PBE0-D3(BJ)//ωB97X-D3(BJ) gives the gas-phase ion-pair formation e⁻ + AlH(NMe2) → AlH⁺ + NMe2⁻ + e⁻ (remark: not checked against measurements) a thermochemical threshold energy at 0 K of 10.25 eV.
ωB97M-V//ωB97X-D3(BJ) predicts that the gas-phase dissociative ionization e⁻ + Hacnac → CH3NHC(CH)CH3 + CH3CO⁺ + 2 e⁻ (parent molecule: 4-methylamino-3-penten-2-one) has a thermochemical threshold energy at 0 K of 11.53 eV.